Task: estimate the HSE06 result for Li2ScO2F (Pmmn).
Answer: calculated band gap 6.19 eV

Task: estimate the r2SCAN result for monoclinic CmCO (C2/m).
Answer: field gradient Vzz (C) -6.43 ×10²¹ V/m², field gradient's asymmetry (C) 0.02, field gradient Vzz (O) -0.84 ×10²¹ V/m², field gradient's asymmetry (O) 0.42, quadrupole coupling size (O) 0.523 MHz and highest NQR line (O) 0.152 MHz

Task: estimate the r2SCAN result for tetragonal Zr2VAg (P4/mmm).
Answer: reflectance (450 nm) 50 %, reflectance (550 nm) 50 %, reflectance (633 nm) 55 % and reflectance (650 nm) 56 %

Task: estimate the r2SCAN result for Fe2NiAl (P4/mmm).
Answer: unscreened plasma energy of free electrons 4.62 eV, least unscreened plasma energy over polarisations 4.21 eV, lowest plasmon 19.11 eV, plasmonic quality −ε1/ε2 at 633 nm 0.36, sunlight absorbed by an opaque piece 38 % and daylight through a 10 nm film 26 %